amorphous Ga-Zn oxide (Ga:Zn = 1:2), O atom (bonded to 1 Ga and 2 Zn; 3.93 Å from the defect) at interstitial H (charge +1; as a hydroxyl; nearest metals Ga at 2.4 Å, Zn at 2.5 Å, Zn at 2.5 Å, Zn at 2.7 Å and Zn at 2.7 Å); DFT-r2SCAN (remark: not checked against measurements; a learned potential made the glass; includes a lasting rearrangement of the glass; without the cell's charged background, about 0.2 eV higher per unit of positive charge; with the core hole its sign may differ); initial-state chemical shift of the O 1s binding energy from its mean in the defect-free film -0.08 eV; change in the atom's initial-state O 1s binding energy on introducing the defect -0.04 eV